DFT results

LaMnSiN (space group P4/nmm, tetragonal); DFT-HSE06; density of states within about 0.4 eV of the Fermi level: 0.369 states/eV per atom; spin polarisation near the Fermi level: -19.70 %; largest spin moment on one atom: 3.475 μB
K2HfTaO6 (space group Fm-3m, cubic), Ca replacing K, sublattice concentration 1/8; DFT-HSE06; density of states within about 0.4 eV of the Fermi level: 0.338 states/eV per atom